First-principles data

ordered Hf₀.₇₅Zr₀.₂₅O₂ (space group P1̄, triclinic), Cl_O center, site 2i at 0.43 0.35 0.83
functional: r2SCAN with HSE06 band edges
remark: further charges may be stable
charge-state transition level (+/0) referenced to the VBM: 4.61 eV
charge-state transition level (+/0) under the CBM: 0.90 eV